rev-vdW-DF2 gives the reaction Ru(C2H5)Cp(CO)2* → Ru(C2H5)(CO)2* + (Cp)* on Ru(0001) precovered with 7.5 NH per nm² (slab area 1.59 × 10⁻¹⁴ cm² per cell) (remark: this method missed its lab check on clean surfaces' barriers; the clean surface's value is doubtful; it binds differently on the clean surface) a coverage-induced shift of the transition-state energy from its clean-surface value, both relative to the gas phase of 2.18 eV.
RPBE predicts that vacancy-mediated Re diffusion on the Rh sublattice in fcc Rh (path: the lowest for long-range travel) has an activation barrier for hopping of 2.47 eV.
r2SCAN+rVV10//rev-vdW-DF2 predicts that SiCl3CH3/RhSi(011) (MnP-type, Si-terminated, axes b < a < c) (remark: the same calculation in rev-vdW-DF2 missed its lab check) has an adsorption energy (negative values indicate binding) of -0.54 eV and a formation energy ΔEf with respect to gaseous CH4, SiH4, HCl and H2 of -3.03 eV.
r2SCAN on r2SCAN+rVV10 geometries predicts that an F atom (bonded to Ir of the surface) of adsorbed atomic F on adsorbate-free Ir(111) (surface concentration Γ = 0.98 nm⁻²) has a ground-state partial charge on F from Bader analysis of -0.58 e, a Bader charge on F in the core-hole state, including the charge of the hole of 0.00 e and a Bader electrons gained by the adsorbate upon core-hole creation (overestimates the charge transfer) of 0.42.
ωB97X-D3(BJ) gives gaseous PtO2 (name: platinum dioxide) a charge on the Pt atom from Hirshfeld population analysis (HPA) of 0.47 e and a Hirshfeld atomic charge of each O of -0.24 e.
DFT (r2SCAN) gives Ga-doped Ge (Fd-3m, 3.4×10²⁰ cm⁻³, 0.781 at.% substitutional Ga) (periodically repeated neutral dopants, lattice constants fixed at the undoped r2SCAN values, no SOC, L-point conduction band edge) (remark: not checked against measurements) a hole Fermi energy measured down from the top of the valence band of 0.212 eV and a depth of the Fermi level below the CBM of 0.639 eV.
optB88-vdW//r2SCAN+rVV10 predicts that the reaction O-H* + Hf(MeCp)2Me(OMe) → O-Hf(MeCp)2(OMe)* + CH4 (Hf(MeCp)2Me(OMe) = methoxo(methyl)bis(methylcyclopentadienyl)hafnium) at a full inhibitor layer of acetylacetone (enol) (bound by Hacac + OH* → C5H7O2* + H2O; 3.3 per nm²), less one molecule per cell, on amorphous HfO2 with 6.7 OH per nm² (1.19 nm² cell) (remark: not checked against measurements; one patch of a glass that a learned potential made; the separated products may be too high) has a net reaction energy with reactants and products at infinite separation of -1.41 eV.
rev-vdW-DF2 gives CH2CHC* on NiSi(010) (Ni/Si termination, cell with b < a < c) a net atoms-in-molecules (AIM) charge of the adsorbate of -1.94 e, a ΔΦ (after minus before adsorption) at one adsorbate per 1.16 nm² of -0.34 eV and an ω_max of the adsorbate (harmonic) of 3003 1/cm.